DFT results

NiCoZnSi [F-43m], at 6 GPa / SCAN / density of states at the Fermi level: 0.629 states/eV per atom / avg. Fermi velocity vF: 5.004 10⁵ m/s
theta-tantalum(III) nitride, -2.4% biaxial strain in the (0001) plane / WC+SOC / density of states at the Fermi level: 0.022 states/eV per atom
S2 Se2 V1 W1 [P3m1], on the lattice of WMoS2Se2 / PBE+D3(BJ) / density of states at the Fermi level: 0.233 states/eV per atom / near-EF spin polarization: -57.63 % / max. atomic spin moment ms: 0.669 μ_B
Co1 Ge1 Ni1 Si1 [P2_1], -1.5% biaxial strain in the (100) plane, other dimensions held / PW91 / density of states at the Fermi level: 0.466 states/eV per atom
Co1 Ni2 Si6 [Immm] / LAK / density of states at the Fermi level: 0.126 states/eV per atom
Co1 K2 Se2 [Ibam] / DFT-PBE (remark: not the ground state) / density of states at the Fermi level: 0.889 states/eV per atom / near-EF spin polarization: -99.98 % / max. atomic spin moment ms: 2.228 μ_B
Pb3Ge5 [Cm] / RPBE / density of states at the Fermi level: 0.196 states/eV per atom
Ag3 Mg1 [P6_3/mmc], on the lattice of MgCd3 / PBE+D3(BJ) / density of states at the Fermi level: 0.261 states/eV per atom